compound & space group & case & method & remark & result \\
\hline
BiCuSF2 & Cmcm & (100) surface, ending in BiCuSF2 over BiCuSF2 & r2SCAN meta-GGA & - & occupied surface-state level above the bulk VBM 0.31 eV; directionally averaged tensile surface stress 0.2 N/m \\
barium platinate (BaPtO₃) & P6₃mc, no. 186 & (101̄0) slab, terminated by Ba over O & r2SCAN meta-GGA & - & occupied surface-state level above the bulk VBM 0.17 eV; directionally averaged tensile surface stress 0.8 N/m \\
CsBC₃BrF₉(110) surface & P2₁3, no. 198 & terminated by F (out of CF) over half a layer of F, half a layer of F, half a layer of F, F, C (out of CF) and C & r2SCAN meta-GGA & - & occupied surface-state level above the bulk VBM 0.50 eV; unoccupied surface-state depth (Ec − Ess) 0.11 eV; directionally averaged tensile surface stress 0.0 N/m \\
CsTbS₂(101̄1) surface & R3̄m, no. 166 & terminated by half a layer of Cs over S & r2SCAN+rVV10 & 4f levels left out & occupied surface-state level above the bulk VBM 0.10 eV; directionally averaged tensile surface stress 0.4 N/m \\
Sr₂Ni(PO₄)₂(010) surface & P2₁/c, no. 14 & terminated by Sr over O & r2SCAN+U & - & occupied surface-state level above the bulk VBM 0.14 eV; unoccupied surface-state depth (Ec − Ess) 0.49 eV; directionally averaged tensile surface stress 0.4 N/m \\
Ba₄Cu₂O₇(101̄) surface & P2₁/c, no. 14 & terminated by Ba over O, O and CuO & r2SCAN meta-GGA & - & occupied surface-state level above the bulk VBM 0.18 eV; directionally averaged tensile surface stress 1.0 N/m \\
lanthanum fluoride molybdate (LaMoO₄F) & C2/m, no. 12 & (111̄) slab, terminated by O over MoO and O & r2SCAN meta-GGA & - & occupied surface-state level above the bulk VBM 0.80 eV; directionally averaged tensile surface stress 0.4 N/m \\
C₆H₁₂Ga₄O₁₈P₆(010) surface & P1̄, no. 2 & terminated by Ga over O & r2SCAN+rVV10 & - & occupied surface-state level above the bulk VBM 0.62 eV; unoccupied surface-state depth (Ec − Ess) 0.56 eV; directionally averaged tensile surface stress 0.2 N/m \\
Cr₂Te₄O₁₁(100) surface & P2₁/c, no. 14 & terminated by O over Te, O and O & r2SCAN+U & - & occupied surface-state level above the bulk VBM 0.52 eV; directionally averaged tensile surface stress 0.8 N/m \\
Ba3Zn5In2O11 & F-43m & (110) surface, ending in ZnO2 (out of Zn3InO6) over 2 Ba, O, Zn2InO4 (out of Zn3InO6) and Ba2Zn4In2O8 & r2SCAN meta-GGA & - & occupied surface-state level above the bulk VBM 0.92 eV; unoccupied surface-state depth (Ec − Ess) 0.28 eV; directionally averaged tensile surface stress -0.1 N/m \\
K2Cu3(SeO3)4 & P-1 & (001) surface, ending in Se over 2 O & r2SCAN meta-GGA & - & occupied surface-state level above the bulk VBM 0.15 eV; directionally averaged tensile surface stress -0.1 N/m \\
Gd₄Hf₃O₁₂(111) surface & P1̄, no. 2 & terminated by O over O and O & r2SCAN meta-GGA & - & occupied surface-state level above the bulk VBM 0.30 eV; unoccupied surface-state depth (Ec − Ess) 0.17 eV; directionally averaged tensile surface stress 3.1 N/m \\
SrMnO3 & C2221 & (001) surface, ending in half a plane of SrO over O and Mn & r2SCAN+U & - & occupied surface-state level above the bulk VBM 0.76 eV; unoccupied surface-state depth (Ec − Ess) 0.31 eV; directionally averaged tensile surface stress -0.1 N/m \\
AgInMo2O8 & P-3m1 & (10-11) surface, ending in half a plane of Ag over O & r2SCAN meta-GGA & - & occupied surface-state level above the bulk VBM 0.20 eV; directionally averaged tensile surface stress 0.4 N/m \\
alpha-strontium pyrophosphate(100) surface & - & terminated by O (out of SrO) over P, 2 O, O, Sr (out of SrO), 2 O, Sr, PO, PO, Sr, 2 O and SrO & r2SCAN meta-GGA & - & occupied surface-state level above the bulk VBM 2.25 eV; unoccupied surface-state depth (Ec − Ess) 0.83 eV; directionally averaged tensile surface stress 0.0 N/m \\
BaSc₂(SeO₃)₄(001) surface & P1̄, no. 2 & terminated by half a layer of BaSc over 2 O & r2SCAN meta-GGA & - & occupied surface-state level above the bulk VBM 0.12 eV; unoccupied surface-state depth (Ec − Ess) 0.14 eV; directionally averaged tensile surface stress 0.7 N/m \\
BaF₄(011) surface & P2₁/m, no. 11 & terminated by half a layer of F over half a layer of F and F & r2SCAN meta-GGA & - & occupied surface-state level above the bulk VBM 0.69 eV; directionally averaged tensile surface stress 1.5 N/m \\
palladium(II) oxychloride (Pd₂OCl₂) & I4₁/amd, no. 141 & (001) slab, terminated by half a layer of Pd over Cl & r2SCAN meta-GGA & - & occupied surface-state level above the bulk VBM 0.30 eV; unoccupied surface-state depth (Ec − Ess) 0.38 eV; directionally averaged tensile surface stress -0.3 N/m \\
Fe₂ScF₉(011̄1) surface & P3̄m1, no. 164 & terminated by half a layer of F over Fe₂ScF₆ & r2SCAN+U & - & occupied surface-state level above the bulk VBM 1.66 eV; unoccupied surface-state depth (Ec − Ess) 0.35 eV; directionally averaged tensile surface stress 0.8 N/m \\
Sr2InTaO6 & C2/m & (001) surface, ending in half a plane of In over O & r2SCAN meta-GGA & - & occupied surface-state level above the bulk VBM 0.26 eV; unoccupied surface-state depth (Ec − Ess) 2.40 eV; directionally averaged tensile surface stress -1.0 N/m \\
RbNaS(100) surface & P4/nmm, no. 129 & terminated by RbNaS over RbNaS & r2SCAN+rVV10 & - & occupied surface-state level above the bulk VBM 0.17 eV; unoccupied surface-state depth (Ec − Ess) 0.35 eV; directionally averaged tensile surface stress -0.1 N/m \\
double perovskite Ca₂MnWO₆(010) surface & - & terminated by O over O & r2SCAN+U & - & occupied surface-state level above the bulk VBM 0.26 eV; directionally averaged tensile surface stress 0.5 N/m \\
Zn₂SnSe₄(100) surface & I4̄2m, no. 121 & terminated by 2 Se over Zn₂Sn & r2SCAN+rVV10 & - & occupied surface-state level above the bulk VBM 0.21 eV; directionally averaged tensile surface stress 0.0 N/m \\
Ca2CrNbO6 & P21/c & (10-1) surface, ending in 2 O over O & r2SCAN+U & - & occupied surface-state level above the bulk VBM 0.43 eV; unoccupied surface-state depth (Ec − Ess) 0.24 eV; directionally averaged tensile surface stress 2.0 N/m \\
Ca₂TaN₃(010) surface & Cmc2₁, no. 36 & terminated by N over Ca₂Ta & r2SCAN meta-GGA & - & occupied surface-state level above the bulk VBM 0.30 eV; unoccupied surface-state depth (Ec − Ess) 1.82 eV; directionally averaged tensile surface stress 1.1 N/m \\
BaGeTeO₆(0001) surface & P6̄c2, no. 188 & terminated by half a layer of Ba over 3 O & r2SCAN meta-GGA & - & occupied surface-state level above the bulk VBM 0.12 eV; directionally averaged tensile surface stress -0.6 N/m \\
Ba₂RuH₆(110) surface & Fm3̄m, no. 225 & terminated by 2 H over Ba₂RuH₂ & r2SCAN meta-GGA & - & occupied surface-state level above the bulk VBM 0.32 eV; directionally averaged tensile surface stress 0.4 N/m \\
Sr₃Ge₂B₆O₁₆(010) surface & P1̄, no. 2 & terminated by Sr over O & r2SCAN meta-GGA & - & occupied surface-state level above the bulk VBM 0.57 eV; unoccupied surface-state depth (Ec − Ess) 0.49 eV; directionally averaged tensile surface stress -0.9 N/m \\
scheelite-type SrZnF₄(101) surface & - & terminated by F over Zn & r2SCAN meta-GGA & - & occupied surface-state level above the bulk VBM 0.77 eV; directionally averaged tensile surface stress 0.3 N/m \\
InMoO₄(100) surface & P2₁/c, no. 14 & terminated by O over Mo & r2SCAN+U & - & occupied surface-state level above the bulk VBM 0.38 eV; directionally averaged tensile surface stress -0.7 N/m \\
CsB3O5 & P212121 & (011) surface, ending in O over CsB & r2SCAN meta-GGA & - & occupied surface-state level above the bulk VBM 1.87 eV; directionally averaged tensile surface stress -0.4 N/m \\
sodium bis(oxalato)borate (NaBC₄O₈) & Cmcm, no. 63 & (101) slab, terminated by half a layer of O over half a layer of O, half a layer of C, half a layer of NaB, half a layer of C, half a layer of O, half a layer of O and 2 O & r2SCAN meta-GGA & - & occupied surface-state level above the bulk VBM 0.20 eV; directionally averaged tensile surface stress 0.2 N/m \\